{"formula": "CuAu-ordered AlGaN2", "sg": "P-4m2", "case": "1 + 1 superlattice", "xc": "G0W0+BSE", "index of refraction at 589 nm (excitons included)": 2.244}
{"formula": "Al8NP7", "sg": "P-4m2", "xc": "GGA-PBEsol", "lowest zone-center optical phonon frequency (negative if imaginary) [1/cm]": 118.9}
{"formula": "FrCsAt2", "sg": "P4/mmm", "xc": "GGA-PBEsol", "formation energy [eV/atom]": -1.49}
{"formula": "Na3Ba3P2Sb", "sg": "P-62m", "xc": "PET-OMat-S (machine-learned potential)", "lowest zone-center optical phonon frequency (negative if imaginary) [1/cm]": 53.08}
{"formula": "TiPdAl5", "sg": "P4/mmm", "xc": "HSE", "remark": "doubtful: it includes the strain energy of another functional's geometry", "formation energy [eV/atom]": -0.53}
{"formula": "BaHBr2", "sg": "P2/m", "xc": "DD-r2SCANH", "calculated bandgap [eV]": 7.23}
{"formula": "InGa2BN4", "sg": "R3m", "xc": "r²SCAN", "formation energy [eV/atom]": -0.27}
{"formula": "MoRh", "sg": "Cmmm", "xc": "r2SCAN+SOC", "N(E) within ~0.4 eV of EF [states/eV per atom]": 0.584}